Simulation summary

Crystal; Space group; Case; Functional; Remark; Result; experiment
Mg4SnSiO8; P3m1; -; hybrid DFT (HSE06); -; "length of lattice vector a 6.036 Å; lattice parameter c 5.010 Å"; -
LaRuIrB2; No. 119; (100) facet, 5.9-Å-thick slab; r2SCAN+SOC; -; γ_surf 2.2 J m⁻²; -
Cr5Ir; No. 123; neutral Cr vacancy (V_Cr) (13-fold site), 24-atom cell, Cr-rich growth conditions; SevenNet-l3i5 (machine-learned potential); -; formation energy 1.7 eV; -
Bi2AsS; No. 166; (11-20) facet, 8.0-Å-thick slab; DFT (LDA); doubtful: it includes the strain energy of another functional's geometry; γ_surf 0.5 J m⁻²; -
Cd5ZnS2Se4; No. 8; Se-site As (As_Se) (site 3 of 4), 1/12 substitution; DFT-PBEsol; -; substitution energy 2.0 eV; -
AgAlO2; I-42d; (110) surface, 10.5 Å film; hybrid DFT (HSE06); -; calculated energy band gap 2.5 eV; bulk AgAlO2 (orthorhombic β, Pna21): band gap 2.95 eV
InGa5N3As3; No. 156; N-site C (C_N) (site 1 of 3), 1/12 substitution; hybrid DFT (HSE06); doubtful; "net spin magnetization integrated over the cell 0.500 Bohr magnetons; maximum local spin moment 0.069 Bohr magnetons"; -
ZrPd5In4; P4/mmm; (101) surface, 9.8 Å film; DFT (r2SCAN); -; D(E) averaged from about 0.2 eV below to about 0.2 eV above EF 0.497 states/eV per atom; -
RbTlS; No. 12; (110) facet, 8.4-Å-thick slab; DFT (r2SCAN); -; VBM depth below vacuum 3.6 eV; -
scandium sesquitelluride; No. 70; (001) facet, 18.2-Å-thick slab; DFT (LDA); -; VBM depth below vacuum 5.1 eV; -
Cu2CdSnS3Se; No. 8; Sn-site Sb (Sb_Sn), 1/4 substitution; hybrid DFT (HSE06); -; "calculated widest DOS gap near the Fermi level EF 0.410 eV; calculated occupied-unoccupied gap 0.000 eV"; -
InSbSe3; -; neutral Sb vacancy (V_Sb) in a sheet, 20-atom simulation cell, with respect to the elemental phases; DFT-PBEsol; -; formation energy 2.3 eV; -
KLiPdCl6; P312; -; hybrid DFT (HSE06); -; calculated minimum direct band gap 2.916 eV; -
Bi2SSeTe; No. 12; -; r2SCAN+D3(BJ); -; mh* (harmonic average over directions) 0.187 m0; -
Sc3Cu2Ga3; No. 63; Ga-site Sn (Sn_Ga) (10-fold site), 1/18 substitution; r2SCAN+SOC; doubtful: it includes the strain energy of another functional's geometry; substitution energy 0.3 eV; -
AgAuIn2Te8; No. 2; -; r2SCAN+SOC; -; D(E) averaged from about 0.4 eV below to about 0.4 eV above EF 0.383 states/eV per atom; -
Cr2NiB2; No. 71; Ni-site Co (Co_Ni), 1/7 substitution; r2SCAN+rVV10; -; substitution energy 0.2 eV; -
V5Si; No. 65; -; r2SCAN+D3(BJ); -; D(E) averaged from about 0.2 eV below to about 0.2 eV above EF 0.828 states/eV per atom; -
YZr2Ga; -; film, in (110) orientation,, approximately 8 Å thick, indexed in the ordered unit cell, with Ta on the outermost Zr sites; rev-vdW-DF2; -; electron work function 3.6 eV; -
Zr3In2Al; No. 123; -; DFT-PBEsol; -; "D(E) averaged from about 0.4 eV below to about 0.4 eV above EF 0.704 states/eV per atom; G_VRH 51.59 GPa; Young's modulus (Voigt–Reuss–Hill average) 133.2 GPa; elastic stiffness c11 165.4 GPa; elastic stiffness c12 70.86 GPa; elastic stiffness c13 82.99 GPa"; -
LaPd6Cu6; C2/m; neutral Cu vacancy (site 2 of 2), 26-atom cell; DFT (r2SCAN); -; D(E) averaged from about 0.4 eV below to about 0.4 eV above EF 0.311 states/eV per atom; -
ordered Hg0.4Zn0.6Se; No. 44; (100) facet, 8.2-Å-thick slab; SevenNet-0 (machine-learned potential); -; γ_surf 0.2 J m⁻²; -
melilite-type Sr2CoGe2O7; -; neutral antisite Co on the Sr sublattice (Co_Sr), 48-atom simulation cell, with respect to the elemental phases; r2SCAN+rVV10; doubtful: it includes the strain energy of another functional's geometry; formation energy 6.9 eV; -
digallium pentatelluride; No. 87; Ga-site Ni (Ni_Ga), 1/8 substitution; PET-OMat-S (machine-learned potential); -; substitution energy 1.6 eV; -